First-principles data

According to rev-vdW-DF2 on r2SCAN+rVV10 geometries, Ni adatom on free-standing 1L 1H-MoTe2 with one top-face Te atom exchanged for O (remark: not checked against measurements) has a through-sheet diffusion barrier from above, starting at the landing site of 0.53 eV and an Ea for penetration of the sheet from below, from the landing site of 0.78 eV.
According to DD-PBE0 on HSE06 geometries, a substitutional Zn atom complexed with a substitutional Al atom in diamond cubic Si (charge 0, spin 1/2, about Cs symmetry, nucleus: Si with 3 Si at 2.34 to 2.37 Å and 1 Al at 2.41 Å, 4.52 Å from the atom with the most spin, mean of 2 alike) (remark: the cell is far too small for this state; the isotropic part lacks core polarization) has a ²⁹Si a_iso of -3.15 MHz and an anisotropic HF interaction constant b for ²⁹Si (defined by A∥ = a + 2b) of -3.34 MHz.
At the r²SCAN level, an In atom (bonded to 4 O; 2.66 Å from the defect) at an O vacancy holding two H (charge +2; as one H on metal and a hydroxyl; the missing O was bonded to 1 In and 3 Zn; nearest metals Zn at 1.9 Å, In at 1.9 Å, Zn at 2.0 Å, Zn at 3.1 Å and Zn at 3.2 Å) in amorphous InGaZnO4 of low density (4.75 g/cm³) (remark: not checked against measurements; a learned potential made the glass; without the cell's charged background, about 0.2 eV higher per unit of positive charge; with the core hole its sign may differ) shows an In 1s binding energy shift without final-state effects, relative to the In average in the defect-free film of 0.42 eV and an initial-state In 1s core-level binding energy shift relative to the same atom in the defect-free structure of 0.49 eV.
At the PBEsol on HSE06 geometries level, N on Ga's site in wurtzite GaN in P63mc (charge +3, spin 1/2, about Cs symmetry, nucleus: Ga with 4 N at 1.93 to 1.95 Å, 1.95 Å from the atom with the most spin) (remark: the isotropic part lacks core polarization) shows an isotropic hf interaction constant a of ⁶⁹Ga of -84.6 MHz and a b(⁶⁹Ga) (axial hf term, A∥ = a + 2b) of 3.53 MHz.
According to CCSD(T)//PBE0-D3(BJ), the gas-phase reaction GaMe3(OH2) → GaMe3 + H2O has a BDE_298 of 37.8 kJ mol⁻¹.
According to transition-state theory on rev-vdW-DF2//r2SCAN+rVV10, the reaction C3H9Si* + H2 → C3H10Si + H* at a full inhibitor layer of chlorotrimethylsilane (bound by SiMe3Cl + H* → SiC3H9* + HCl; 2.7 per nm²) on amorphous Al2O3 with 7.2×10¹⁴ OH/cm² (cell footprint 1.11 nm², gas pressure set to 10 Pa) (remark: r2SCAN+rVV10 missed its lab check on layers' densities and losses; one patch of a glass that a learned potential made; the slab has a lower form; with estimated vibrations) has a log10 k_fwd (k_fwd in s⁻¹, adsorbed reactant) at 250 °C of -11.0.
At the r2SCAN on r2SCAN+rVV10 geometries level, a surface Ta atom (bonded to 5 N, and to O of the adsorbate; 0.7 Å below the adsorbate-free surface's top heavy atom) beside intact adsorbed H2O on distorted form of the adsorbate-free c-TaN(100) surface (adsorption density 0.65 nm⁻²) (remark: the thin slab distorts; the surface is metastable, as it has a lower form; at best metastable, as a reacted form is lower) shows a ground-state partial charge on Ta from Bader analysis of 1.83 e and a final-state partial charge on Ta from Bader analysis, including the charge of the core hole of 1.32 e.
At the HSE level, the polar Pca2₁ phase of HfO2 with 3.12 cat.% In and 3.12 cat.% Ta (mechanically free, single Hf30InTaO64 SQS, monodomain, long axis as 1, polarization as 3, sign of P taken from the fluorite reference) (remark: not checked against measurements) shows a piezoelectric charge constant d33 of -1.6 pm/V, a piezoelectric charge constant d31 of -4.6 pm/V, a piezoelectric charge constant d32 of -1.4 pm/V, a piezoelectric charge constant d15 of -3.7 pm/V, a piezoelectric charge constant d24 of 5.4 pm/V and an effective thin-film piezoelectric constant d33,f, clamped in plane, along c of -3.23 pm/V.
According to rev-vdW-DF2, the reaction SiClF* → SiF* + Cl* on Si-terminated TaSi2(10-12) (remark: not checked against measurements) has a reaction energy with each species adsorbed separately of -0.62 eV.
According to transition-state theory on rev-vdW-DF2//r2SCAN+rVV10, the reaction [C4H9S]* + Hf(NMe2)4 → NMe2* + [C4H9S]Hf(NMe2)3 (Hf(NMe2)4 = tetrakis(dimethylamido)hafnium) at a full inhibitor layer of butanethiol (bound by BuSH → C4H9S* + ½ H2; 6.1 per nm²) on pristine Cu(111) (cell footprint 1.48 nm², gas pressure set to 10 Pa) (remark: not checked against measurements; a surface atom is drawn up, over an unknown barrier; an inhibitor lifts off the surface, over an unknown barrier; from a constrained structure, not a true saddle; includes a rearrangement of the surface; the final products' energy is unknown; the top may be a constrained point on the way into the layer; with estimated vibrations) has a log10 of the net turnover frequency in s⁻¹ at 150 °C, neglecting competing reactions of -36.6, a log10 of the net turnover frequency in s⁻¹ at 250 °C, neglecting competing reactions of -30.6 and a log10 of the net turnover frequency in s⁻¹ at 350 °C, neglecting competing reactions of -26.5.
At the ωB97M-V//ωB97X-D3(BJ) level, the gas-phase dissociative electron attachment e⁻ + PH2F → PH2 + F⁻ (remark: not checked against measurements) shows a 0 K thermochemical limit for the reaction of 1.46 eV.
At the rev-vdW-DF2 level, an ordered monolayer of the phosphonic acid C6H7O3P (R-PO(OH)2 → RPO3H* + H*, R = phenyl, H* on a surface anion) on clean monoclinic WO3(001) (packing density 3.69 molecules/nm², 2 per supercell) (remark: this kind of calculation missed its lab check; such changes were mostly too negative; protons moved, so the layer isn't quite the equation's product) shows a work function change upon coating (vacuum level shift, no band bending) of -2.16 eV.
According to HSE06-D3(BJ)//r2SCAN+rVV10, the etch step (*N)3SiF + HF(g) → (*N)2SiF2 + *NH (HF breaking the Si-N back bond) on amorphous Si3N4 with NH2 and NH surface densities of 4.3 and 4.3 nm⁻² (Si center, neighbors before reaction F (1.60 Å), N (1.73 Å), N (1.76 Å) and N (1.78 Å), scission of the 1.78 Å bond, 1.16 nm² cell) (remark: not checked against measurements; its edge-sharing tetrahedra may be unusually reactive; one patch of a glass that a learned potential made; one site of one small amorphous model; the surface is metastable, as it has a lower form) has an E_rxn (product minus isolated reactants) of -1.93 eV.
According to RPBE ΔSCF on r2SCAN+rVV10 geometries, a surface Al atom (bonded to 6 Ni and 2 Al, and to N of the adsorbate; 0.2 Å above the adsorbate-free surface's top heavy atom) beside intact adsorbed HNEtMe on pristine NiAl (110) facet (adsorption density 1.08 nm⁻²) (remark: its lab check passed, but had no case like this; its calibration, in a metal, may not carry over) has a BE(Al 2p3/2) relative to the Fermi edge with single-line experimental calibration of 72.77 eV.
According to HSE06 on r2SCAN geometries, a Zn atom (neighbours O at 1.88, 1.89 and 1.92 Å; nearest metal Ga at 3.00 Å; 2.76 Å from the defect) at an O vacancy (charge +2; the missing O was bonded to 1 In and 3 Zn; nearest metals Zn at 2.2 Å, In at 2.4 Å, Zn at 2.8 Å, Ga at 3.0 Å and Zn at 3.0 Å) in In-Ga-Zn oxide (amorphous, 1:3:6 metal atomic ratio) (remark: such values missed their lab check; a learned potential made the glass) has a ⁶⁷Zn NMR quadrupolar coupling parameter C_Q of 55.5 MHz and an electric field gradient asymmetry parameter of 0.08.
According to GGA-PBEsol, polar orthorhombic (Pca21) ZrO2 with Y on 6.25% of the cation sites and compensating vacancies on 1.56% of the O sites, with the dopants filling adjacent cation planes in turn, normal to the polar phase's b axis (mechanically free, Zr30Y2O63 cell, homogeneous polarization reversal along the pathway through the tetragonal polymorph) (remark: the same calculation in r2SCAN+rVV10 missed its lab check; real films switch at far lower fields) has an intrinsic switching field from the maximum slope of the energy path, forward of 7.8 MV/cm and a theoretical intrinsic coercivity from the steepest slope of the polarization-reversal path, backward of 6.0 MV/cm.
According to r2SCAN+rVV10//rev-vdW-DF2, the reaction AlH(CH3)2* → AlH(CH3)* + CH3* on Al-terminated Al3Ti(110) (remark: the same calculation in rev-vdW-DF2 missed its lab check; no saddle was found on the path; the top lies below the separated reactants or products) has a maximum energy along the proposed reaction path, relative to the adsorbed reactant of 0.00 eV and a highest energy on the proposed pathway, relative to the vapour-phase reactant of -1.71 eV.
At the PBE0-D3(BJ) level, gaseous PtF6 (remark: spin-orbit coupling is treated only roughly) shows a magnitude of the dipole moment of 0.00 D, an E_HOMO of -11.02 eV, a theoretical ε_LUMO − ε_HOMO of 2.51 eV, a zero-point vibrational energy of 38.2 kJ mol⁻¹, a S°_298 of 347 J/(mol K) and a wavenumber of the strongest IR-active mode in the harmonic approximation of 714 cm^-1.
According to r²SCAN, an O atom (bonded to 4 In; 3.79 Å from the defect) at an O vacancy holding one H (charge +1; as H on metal; the missing O was bonded to 4 In; nearest metals In at 1.8 Å, In at 2.6 Å, In at 2.6 Å, In at 3.6 Å and In at 3.6 Å) in amorphous form of In2O3 (remark: such values missed their lab check; a learned potential made the glass; includes a lasting rearrangement of the glass) has a ¹⁷O C_Q of 1.82 MHz and an electric field gradient asymmetry parameter of 0.43.
According to r²SCAN, an O atom (bonded to 1 In and 2 Ga; 3.96 Å from the defect) at interstitial H (charge -1; as a hydroxyl; nearest metals Ga at 2.3 Å, Ga at 2.5 Å, In at 2.7 Å, Ga at 2.9 Å and In at 3.1 Å) in amorphous indium gallium oxide with an atomic In:Ga ratio of 1:2 (remark: not checked against measurements; a learned potential made the glass; metals trap two of the electrons, and in HSE06 such forms are almost never as stable as charge +1; without the cell's charged background, about 0.2 eV higher per unit of positive charge; with the core hole its sign may differ) has an O 1s binding energy shift without final-state effects, relative to the O average in the defect-free film of 0.27 eV and an initial-state O 1s core-level binding energy shift relative to the same atom in the defect-free structure of 0.07 eV.
According to r²SCAN, a Ga atom (neighbours O at 1.78, 1.80 and 1.86 Å; nearest metal Zn at 3.01 Å; 1.8 Å from the defect) at an O vacancy (charge +1; the missing O was bonded to 2 Ga and 1 Zn; nearest metals Ga at 1.8 Å, Ga at 1.9 Å, Zn at 2.1 Å, Ga at 3.2 Å and In at 3.5 Å) in amorphous In-Ga-Zn oxide (In:Ga:Zn = 10:1:1) (remark: a learned potential made the glass; it may ionize in a larger cell; this form is never the stable one in HSE06) has a l = 0 component of the spin population in the atom's PAW augmentation sphere of 0.032 electrons, a p-projected spin density integrated over the atomic PAW sphere of 0.048 electrons and a d spin density integrated over the atom's PAW sphere of 0.011 electrons.
According to B2GP-PLYP-D3(BJ)//ωB97X-D3(BJ), gaseous MnMe(CO)4 (name: tetracarbonyl(methyl)manganese) (remark: not checked against measurements) has a vertical ionization energy of 9.24 eV and a vertical electron affinity EA_v of 2.18 eV.
According to transition-state theory on rev-vdW-DF2//r2SCAN+rVV10, dichlorobis(cyclopentadienyl)hafnium adsorbed on amorphous MoO3 slab with a surface OH density of 4.1 per nm², modeling the native oxide on molybdenum (surface cell area 1.46 nm²) (remark: not checked against measurements; one patch of a glass that a learned potential made) has an Arrhenius E_des for intact molecular desorption at 250 °C of 0.76 eV, a log10 k_des (k_des in s⁻¹) for desorption of the intact molecule at 150 °C of 9.2, a log10 k_des (k_des in s⁻¹) for desorption of the intact molecule at 250 °C of 11.0, a log10 k_des (k_des in s⁻¹) for desorption of the intact molecule at 350 °C of 12.2 and a log10 k_des (k_des in s⁻¹) for desorption of the intact molecule at 450 °C of 13.0.
At the optB88-vdW//rev-vdW-DF2 level, SiH3CH2CHCH2* ⟶ SiH2CH2CHCH2* + H* at the Ni-terminated (100) facet of δ-phase Ni2Si (lattice constants b < a < c) (remark: the same calculation in rev-vdW-DF2 missed its lab check; it probably has a faster way to split) shows a transition-state energy relative to the adsorbed reactant of 0.03 eV and an energy of the activated complex relative to the reactant in the gas phase of -2.58 eV.
At the rev-vdW-DF2 level, H atom transfer from adsorbed CH3CH2CH2CH3 to the Si-terminated Mo3Si(110) surface, leaving CH3CH2CH2CH2* (remark: the barrier may be too low, as DFT didn't follow the whole path) shows a C-H separation at the saddle point for the dissociating bond of 1.76 Å, a magnitude of the TS imaginary frequency with the slab atoms held fixed of 183 cm^-1, a q_ads(TS), net Bader charge of -0.64 e and a zero-point vibrational energy correction to the forward reaction barrier of -0.12 eV.
According to r2SCAN+rVV10//rev-vdW-DF2, surface-bound SiF2I on silicon-terminated NbSi2(10-12) (remark: the same calculation in rev-vdW-DF2 missed its lab check; some starts fell apart, so it may be short-lived) has an E_f (vs. HF(g), SiH4(g), HI(g), H2(g)) of -4.36 eV.
According to scalar-relativistic ωB97M-V, an isolated pair of neutral Be and Fe atoms (lowest electronic state found, relative to the separate atoms) (remark: not checked against measurements) has an E_int at R = 0.35 Å of 618.7 eV, an E_int at R = 0.4 Å of 438.7 eV, an E_int at R = 0.45 Å of 321.6 eV, an E_int at R = 0.5 Å of 240.8 eV, an E_int at R = 0.6 Å of 137.3 eV and an E_int at R = 0.7 Å of 78.21 eV.
At the ωB97X-D3(BJ) level, gaseous BH2(OH2) (name: aquadihydridoboron) (remark: the neutral has a lower form) shows a stockholder (Hirshfeld) charge on B of -0.15 e, a net Hirshfeld charge on each monatomic H ligand of the central B of -0.10 e, a Hirshfeld charge on the aqua ligand of 0.34 e, a net Hirshfeld spin population at the B site of 0.79, a spin population (Hirshfeld) of each terminal hydrogen attached to the central boron of 0.06 and a Hirshfeld spin population on the aqua ligand of 0.1.
According to r2SCAN+rVV10//rev-vdW-DF2, the reaction Rh(EtCp)(cod)* + O* → Rh(cyclo[C(CHCH3)CHCHCHCH])(cod)* + OH* on Rh(111) (cod: 1,5-cyclooctadiene) (remark: this method puts whole depositions too far uphill; the slab's lower magnetic state isn't used) has a reaction energy with each species adsorbed separately of -1.81 eV.
According to rev-vdW-DF2//r2SCAN+rVV10, the etch reaction ScF3(s) + HI(g) → ScF2I(g) + HF(g) of bulk crystalline ScF3 in Pm-3m (remark: only r2SCAN+rVV10 has a lab check's verdict) has an overall reaction energy, normalised to the number of atoms removed of 3.52 eV.
According to RPBE, the Σ77 (8-23)[11-2] symmetric tilt grain boundary in bcc W (remark: not checked against measurements) has a work of separation of 4.53 J/m².
According to r2SCAN-D4/SMD//B3LYP-D4, Si–O bond cleavage in Si(OSiH3)2F-OSiH3 (a cluster model of SiO2) by HF together with H3O⁺ in aqueous solution (3 extra explicit H2O, [preassociated etchant] = 1 M, associative mechanism) (remark: this method missed its lab check; the change with temperature is unreliable) has a log10 k (Eyring, per bond, k in s⁻¹, 80 °C, 1 M preassociated etchant) of 1.4.